Calculated properties

Na4MgSi2Se6 (C2, no. 5) | r2SCAN | ΔE_f -1.1 eV per atom
SrY3In2 (Pmc2_1, no. 26), (110) slab, 4.7 Å film | BLYP | N(E) within ~0.2 eV of E_F 1.171 states/eV per atom
Ti6Ge2Si (P31m, no. 157), neutral V_Ge, 54-atom cell | r2SCAN | mean outward displacement of first-shell atoms from the defect site -0.034 Å | largest displacement of a host atom 0.242 Å
Y3Sb2S (P-3m1, no. 164), Ge_Sb, 1 in 8 | N12 | N(E) within ~0.4 eV of E_F 0.291 states/eV per atom
Zn3Se2Te (P6_3mc, no. 186), (10-10) slab, 3.5 Å film | HSE06 | E_vac − E_CBM 3.0 eV
Sc4PdZnGa2 (R-3m), (11-20) surface, 4.7 Å film | HSE06 | N(E) within ~0.2 eV of E_F 0.569 states/eV per atom
VRh3Ga2 (P4/mmm, no. 123), (110) slab, 8.0 Å film | HSE06 | calculated VBM–CBM gap 0.0 eV
TiSn2S6 (P-31m, no. 162), 2D sheet, 1 layer | LDA | cleavage energy E_cl 0.3 J/m²
Mo2Co3Si4 (Imm2), (010) surface, 11.6 Å film | optPBE-vdW | electron work function 4.7 eV
K2MgGeSe4, (100) surface slab, about 12 Å thick (on the ordered crystal's own axes) | HSEsol | ionization potential 6.5 eV
Hf3Ti2S5Se5 (Cm, no. 8), 2D sheet, 1 layer | r²SCAN+D3(BJ) | cleavage energy E_cl 0.3 J/m²
filled skutterudite SrPt4Ge12, Si_Ge, 4.17% Si | MS0 | N(E) within ~0.4 eV of E_F 0.471 states/eV per atom
IrCo4Ag3 (P3m1, no. 156), (11-20) slab, 4.0 Å film | r²SCAN+rVV10 (remark: doubtful) | electron spin polarization in an energy window around E_F -34.85 %
PtSeTe (P2_1/m, no. 11), (010) slab, 9.8 Å film | HSE06 | calculated VBM–CBM gap 0.0 eV
Zr2Pt2GaAl (P-6m2), Si substituting for Ga, 1 in 6 | r2SCAN | cell parameter a 4.449 Å | cell length c 6.030 Å | ⟨d_NN⟩ (dopant site, 3-fold coordination) 2.509 Å | volumetric strain based on volume per atom -0.232 %
BaCaSn (Pnma, no. 62), (010) slab, 10.5 Å film | HISS | E_vac − E_CBM 2.3 eV
PtSe2 (R-3m), sheet, 1 layer | HSE06 | E_vac − E_CBM 4.1 eV
Au4In5Sn3 (R3m) | r2SCAN | ΔE_f -0.2 eV per atom
Mn2Ni4Zn3 (C2/m, no. 12), (100) slab, 11.2 Å film | HSE06 (remark: doubtful: it includes the strain energy of another functional's geometry) | surface energy 1.5 J/m²
CsVCl6 (C2/m, no. 12) | r²SCAN+SOC (remark: doubtful) | CBM effective mass 3.13 m_e
Ti3VC2Sb2 (P3m1), (11-20) surface, 6.4 Å film | PET-OMAD-S (machine-learned potential) | surface energy 2.0 J/m²
SrNiSi2 (R3m, no. 160), (11-20) slab, 3.9 Å film | r2SCAN | electron work function 3.4 eV
Ti2CoAl (R3m, no. 160), (11-20) slab, 8.5 Å film | PBEsol | N(E) within ~0.2 eV of E_F 1.109 states/eV per atom | electron spin polarization in an energy window around E_F 0.43 % | maximum atom-resolved spin moment 0.572 μ_B
BaSr3Hf2Se8 (Pm, no. 6) | PBEsol | average volume per atom 30 Å³ per atom